Q: What does r2SCAN+rVV10 give for wurtzite GaN with In on 25% of the cation sites (stress-free, one quasi-random Ga36In12N48 cell, lowest unconstrained path found for polarization reversal in 48 formula units)?
A: The volume per cation site (at the transition state) is 25.06 Å³, the c/a ratio (at the transition state) is 1.635 and the theoretical band gap (at the transition state) is 1.4 eV.

Q: What does harmonic transition-state theory on r2SCAN+rVV10//rev-vdW-DF2 give for the reaction Ni(tmeda)Cl2* + SiH3* → Ni(tmeda)Cl* + SiH3Cl* on Si-terminated NiSi2(111) (tmeda: tetramethylethylenediamine) (remark: the same calculation in rev-vdW-DF2 missed its lab check on barriers; the path may rise further; only an estimate, as no saddle converged; further bonds break past the saddle)?
A: The log10 of the forward rate constant in s⁻¹ (200 °C, per site at unit coverages) is -0.3, the log10 of the forward rate constant in s⁻¹ (300 °C, per site at unit coverages) is 1.8, the log10 of the forward rate constant in s⁻¹ (400 °C, per site at unit coverages) is 3.2 and the log10 of the backward rate constant in s⁻¹ (300 °C, per site at unit coverages) is -2.7.

Q: What does CCSD(T)//ωB97X-D3(BJ) give for the gas-phase ion-pair formation e⁻ + Ge(OEt) → Ge⁻ + OEt⁺ (rearranged) + e⁻ (remark: not checked against measurements)?
A: The thermochemical threshold energy at 0 K is 8.75 eV.

Q: What does PBEsol give for B at the coincidence-site interface formed by Mo(110) and 3C-SiC(111) with Si termination (solute coverage 1 atom per 0.84 nm², 6:5 coincidence cell, 19.5° rotation, SiC strained 2.3% and 0.2%) (remark: the same calculation in r2SCAN missed its lab check; an idealized interface, with no sites tried inside the SiC; includes a transfer of charge that parted faces wouldn't have)?
A: The Rice-Wang change in the work of separation per solute atom (negative if embrittling) (solute on the SiC fracture surface) is -0.46 eV.

Q: What does r2SCAN+rVV10//rev-vdW-DF2 give for the reaction Ti(N(CH3)2)(NH2)(Cp)* → Ti(HN(CH3)2)Cp(NH)* on N/Ti-terminated TiN(100) (remark: the same calculation in rev-vdW-DF2 missed its lab check; further bonds break past the saddle)?
A: The activation barrier from the adsorbed reactant is 1.80 eV.

Task: estimate the transition-state theory on r2SCAN+rVV10 result for the reaction O-H* + MoCl5 → O-MoCl4* + HCl on α-cristobalite SiO2(101) with 4.9 single silanols per nm² (1.63 nm² cell, gas at 10 Pa) (remark: this method missed its lab check on sticking probabilities; a higher saddle may lie on the way; includes a surface proton's move).
Answer: Arrhenius activation energy of the reaction from the adsorbed state (250 °C) 0.00 eV, log10 of the prefactor of the reaction from the adsorbed state in s⁻¹ (250 °C) 12.7 and log10 of the rate constant of the reaction from the adsorbed state in s⁻¹ (250 °C) 12.7

Task: estimate the r2SCAN with semicore states result for an In atom (bonded to 6 O at 2.01 to 2.57 Å) in amorphous multicomponent oxide with In, Ga and Zn cations in a mole ratio of 2:2:1 (undefected host, quenched structure no. 7) (remark: such values missed their lab check, which had only other elements; a learned potential made the glass).
Answer: quadrupole coupling C_Q of ¹¹⁵In -404 MHz

Task: estimate the LDA result for TiO2 in the rutile structure with Al on 2 of the Ti sites and 1 O site left vacant in 8 formula units ((001) film, biaxial strain η = -1%, minimum-energy configuration among those sampled, Cm space group, ideal rutile coordinates with a ≤ b, single domain, strain-clamped, at 0 K) (remark: the same calculation in r2SCAN+rVV10 missed its lab check; undoped rutile TiO2 comes out much too soft).
Answer: permittivity between fields of ±1 MV/cm (normal to the film) 63.8, polarization induced by 1 MV/cm (normal to the film, in the stiffer sense) 5.37 μC/cm² and energy density stored at 1 MV/cm (normal to the film, in the stiffer sense) 2.63 J/cm³

Task: estimate the r2SCAN result for an O atom (bonded to 2 Ga and 2 Zn; 3.57 Å from the defect) at interstitial H (charge +1; as a hydroxyl; nearest metals Zn at 2.4 Å, Zn at 2.5 Å, In at 2.7 Å, Ga at 3.5 Å and In at 3.6 Å) in amorphous InGaZnO4 of low density (5.24 g/cm³) (remark: such values missed their lab check; a learned potential made the glass).
Answer: quadrupole coupling C_Q of ¹⁷O 2.03 MHz and field-gradient asymmetry η 0.60

Task: estimate the r2SCAN result for a Ga atom (bonded to 4 O; 2.60 Å from the defect) at interstitial H (charge -1; as a hydroxyl; nearest metals Zn at 2.6 Å, Zn at 2.6 Å, Ga at 2.6 Å, Ga at 2.6 Å and In at 2.9 Å) in amorphous multicomponent oxide with In, Ga and Zn cations in a mole ratio of 1:1:2 (remark: such values missed their lab check; a learned potential made the glass; metals trap two of the electrons, and in HSE06 such forms are almost never as stable as charge +1; includes a lasting rearrangement of the glass).
Answer: quadrupole coupling C_Q of ⁷¹Ga 19.8 MHz and field-gradient asymmetry η 0.52

Task: estimate the r2SCAN result for Pca21-phase HfO2 containing Ce on 12.5% of the cation sites, the dopants grouped on adjacent sites (Hf28Ce4O64 cell at its equilibrium lattice parameters).
Answer: mean static permittivity (at fixed strain) 24.4, static permittivity along the long axis a (at fixed strain) 21.3, static permittivity along b (at fixed strain) 26.2 and static permittivity along the polar axis c (at fixed strain) 25.6

Q: What does PBEsol on HSE06 geometries give for Al on Zn's site next to a vacancy of Zn in wurtzite ZnO (P63mc) (charge +1, spin 1, about Cs symmetry, nucleus: Al with 4 O at 1.73 to 1.81 Å, part of the defect, 4.8 Å from the atom with the most spin) (remark: the isotropic part lacks core polarization)?
A: The isotropic ²⁷Al hyperfine coupling a is -0.42 MHz and the axial ²⁷Al hyperfine coupling b (A∥ = a + 2b) is 0.08 MHz.

Task: estimate the rev-vdW-DF2 result for a single Rh-for-Ti substitution 1.8 Å under the terminating Si plane of C54 TiSi2(111) (cell edges a₀ < b₀ < c₀) (remark: the clean surface is partly reconstructed).
Answer: height of Rh above the clean surface's top atoms -2.17 Å, displacement of Rh from the lattice site 0.41 Å, distance from Rh to the nearest Si 2.42 Å, Bader charge of Rh -0.85 e and largest displacement of a host atom 0.28 Å

Task: estimate the ωB97X-D3(BJ) result for gaseous RhS2⁺ (triplet, rearranged, cation of: rhodium disulfide) (remark: a ground state's spin is unsure).
Answer: shortest Rh-S distance 2.254 Å and S-Rh-S angle 50 degrees

Task: estimate the r2SCAN with HSE06 band edges result for interstitial Si in CuAu-ordered GaAlAs2 (P-4m2) (an ordered alloy, in the growth that favours it most, with chemical potentials relative to the elements of 0 eV for Si) (remark: a lower state may be missing; not checked against measurements).
Answer: formation energy with Fermi level at valence band top (charge +2) 2.26 eV, formation energy with Fermi level at valence band top (charge +1) 3.32 eV, formation energy with Fermi level at valence band top (charge 0) 4.05 eV and formation energy with Fermi level in mid gap 4.05 eV

Q: What does HSE06 give for silicon-doped wurtzite Al0.67Sc0.33N (18.8% of the cation sites) with 6.25% compensating cation vacancies (zero stress, one Al20Sc16Si9N48 special quasirandom structure (SQS)) (remark: this method missed its lab check)?
A: The theoretical band gap (counting any defect levels) is 3.3 eV.

Task: estimate the scalar-relativistic r2SCAN result for an isolated Be⁰–Cl⁰ atom pair (lowest-energy state found, separate α and β spatial orbitals).
Answer: expectation value of S² (0.7 Å apart) 0.75, expectation value of S² (0.8 Å apart) 0.75, expectation value of S² (0.9 Å apart) 0.75, expectation value of S² (1 Å apart) 0.75, expectation value of S² (1.1 Å apart) 0.75 and expectation value of S² (1.2 Å apart) 0.75

Q: What does optB88-vdW//rev-vdW-DF2 give for zirconium tetraiodide (ZrI4) (#15) (remark: not checked against measurements; has imaginary modes)?
A: The harmonic enthalpy of formation at 298 K (from solid Zr and I2 gas at 1 bar) is -1.310 eV/atom.

Task: estimate the HSE06 ΔSCF result for an O atom (bonded to 2 Si at 1.66 Å with an angle of 138°; 1.7 Å from the defect's centre; 0.1 Å into the Si from the Si/SiO2 interface at the channel's lower face) at a Si dangling bond (backed by two Si and one O) (charge 0; spin moment 1 μB; 0.4 Å into the Si from the Si/SiO2 interface at the channel's lower face) in a stack of (001) silicon with HfO2 over a nitrogen-containing SiO2 interlayer (remark: atoms' shifts narrowly missed their lab check; one small model of the interface; the mean of any spin-split line).
Answer: core-level O 1s binding-energy shift (relative to the same atom without the defect) -0.07 eV

Task: estimate the r2SCAN-D4//ωB97X-D3(BJ) result for gaseous IrF2Cl2⁺ (singlet, cation of: dichlorodifluoroiridium) (remark: a ground state's spin is unsure).
Answer: electronic energy of the triplet relative to the singlet -0.06 eV and electronic energy of the quintet relative to the singlet 0.03 eV

Task: estimate the r2SCAN+rVV10 result for bis(ethylcyclopentadienyl)ruthenium adsorbed on a full inhibitor layer of acetic acid (bound by AcOH + OH* → C2H3O2* + H2O; 5.7 per nm²), less one molecule per cell, on wurtzite CoO(0001) with 5.7 bridging OH per nm² (a model of cobalt's native oxide) (1.40 nm² cell) (remark: not checked against measurements).
Answer: molecular adsorption energy (negative if bound) -0.85 eV

Task: estimate the r2SCAN ΔSCF on r2SCAN+rVV10 geometries result for an N atom (bonded to 2 C and Zr) of intact adsorbed Zr(NMe2)4 on clean Rh(111) (θ = 1.01 nm⁻²) (remark: not checked against measurements; the hole is probably overscreened in this small cell; a charge-transfer final state, so the main line may lie higher).
Answer: core-level N 1s binding-energy shift (relative to N bonded to 2 C and Zr in gaseous Zr(NMe2)4, after adding the adsorbate-free surface's work function) 0.14 eV and final-state (screening) part of the N 1s shift (relative to N bonded to 2 C and Zr in gaseous Zr(NMe2)4, after adding the adsorbate-free surface's work function) -1.56 eV

Q: What does r2SCAN+rVV10 give for polar orthorhombic (Pca21) Hf0.5Zr0.5O2 with Gd on 6.25% of the cation sites and compensating vacancies on 1.56% of the O sites ((111) film at +2% biaxial strain, one quasi-random Hf15Zr15Gd2O63 cell)?
A: The mean Bader charge of Gd is 2.20 e, the mean Bader charge of Hf is 2.73 e, the mean Bader charge of Zr is 2.69 e and the mean Bader charge of O is -1.36 e.

Q: What does B2GP-PLYP-D3(BJ)//ωB97X-D3(BJ) give for the gas-phase dissociative ionization e⁻ + GaCl2(dmae) → GaCl(dmae)⁺ + Cl + 2 e⁻ (dmae: 2-dimethylaminoethoxo) (remark: not checked against measurements)?
A: The thermochemical threshold energy at 0 K is 10.58 eV.

Task: estimate the HSE06 result for the Y(i) defect in silicon-I (ground-state configuration in each charge state).
Answer: relaxation volume (charge +3, Fermi level at the valence band top) 27.8 Å³, relaxation volume (charge +3, Fermi level at the conduction band bottom) 19.2 Å³, slope of the formation energy with tensile biaxial strain in the (001) plane (charge +3, Fermi level at the valence band top) -214 meV/% and slope of the formation energy with tensile strain under uniaxial stress along [110] (charge +3, Fermi level at the valence band top) -100 meV/%

Q: What does r2SCAN+rVV10 give for (Li, In)-codoped w-ZnO with Li on 8.33% and In on 8.33% of cation sites (zero stress, one Zn40Li4In4O48 special quasirandom structure (SQS))?
A: The mean Born effective charge of Zn (perpendicular to c) is 2.09 e, the mean Born effective charge of Zn (along c) is 2.11 e, the mean Born effective charge of Li (perpendicular to c) is 1.04 e, the mean Born effective charge of Li (along c) is 1.09 e, the mean Born effective charge of In (perpendicular to c) is 2.92 e and the mean Born effective charge of In (along c) is 3.04 e.

Task: estimate the LAK on r2SCAN geometries result for InP (F-43m) with S on 3.12% of the P sites (6.1×10²⁰ cm⁻³) (periodic array of neutral dopants, at the undoped r2SCAN+rVV10 lattice, no spin-orbit coupling) (remark: not checked against measurements).
Answer: band velocity relative to the undoped band's (corrected for the array's band folding, at the Fermi surface) 0.97, spectral weight kept by the unfolded band (at the Fermi surface) 97 %, share of the band on S (at the Fermi surface) 2.1 % and share of the band on the replaced atom before doping (at the Fermi surface) 1.3 %

Q: What does transition-state theory on rev-vdW-DF2//r2SCAN+rVV10 give for the reaction Hf(NO3)4 → Hf(NO3)3* + NO3* on amorphous HfO2 surface bearing 6.7 OH groups per nm² (surface cell area 1.19 nm², p = 10 Pa) (remark: this method missed its lab check on sticking probabilities; a higher saddle may lie on the way; a lower, reacted state exists; one patch of a glass that a learned potential made)?
A: The Arrhenius activation energy of the reaction from the adsorbed state (250 °C) is 0.29 eV, the log10 of the rate constant of the reaction from the adsorbed state in s⁻¹ (250 °C) is 10.9, the log10 of the reverse rate constant in s⁻¹ (250 °C) is 8.0 and the log10 of the forward rate per site in s⁻¹, ignoring the reverse reaction (250 °C) is 4.0.

Task: estimate the RPBE//rev-vdW-DF2 result for the reaction SiClI2* → SiI2* + Cl* on Si-terminated ZrSi2(021) (axes c < a < b) (remark: not checked against measurements).
Answer: reaction energy (each species adsorbed separately) -0.75 eV

Q: What does ωB97X-D3(BJ) give for the gas-phase silylation TiI4 + SiHCl3 → Ti(SiCl3)I3 + HI?
A: The activation entropy at 298 K and 1 bar (from separated reactants, singlet path) is -151.6 J/(mol K) and the zero-point contribution to the activation enthalpy (from separated reactants, singlet path) is -7.8 kJ/mol.

Task: estimate the ωB97M-V//ωB97X-D3(BJ) result for the gas-phase oxidative addition Pt(PF3)3 + SiH4 → PtH(SiH3)(PF3)3 (remark: this method missed its lab check on transition metals' reaction enthalpies).
Answer: reaction enthalpy at 298 K -45.8 kJ/mol, Gibbs energy of reaction at 100 °C and 1 bar 14.2 kJ/mol, Gibbs energy of reaction at 200 °C and 1 bar 30.3 kJ/mol, Gibbs energy of reaction at 300 °C and 1 bar 46.2 kJ/mol and Gibbs energy of reaction at 400 °C and 1 bar 62.0 kJ/mol

Q: What does r2SCAN give for O-deficient, Gd-doped monoclinic HfO2 (P21/c), 12.5% of cation sites holding Gd and 3.12% of O sites empty for charge neutrality (epitaxially strained to the (111) plane of the polar phase at +2% biaxial strain, in its own lowest-energy orientation, single Hf28Gd4O62 SQS) (remark: not checked against measurements)?
A: The shortest edge of the pseudocubic cell is 5.023 Å, the middle edge of the pseudocubic cell is 5.170 Å and the longest edge of the pseudocubic cell is 5.335 Å.